{"compound": "BiSbSeTe2", "space_group": "C2/m", "system": "C2/m chemical order, 67% hetero-pairs", "method": "LAK", "remark": "doubtful: it includes the strain energy of another functional's geometry", "relative energy vs. the C2/m ordering with 56% heteroatomic pairs [meV/atom]": -0.594}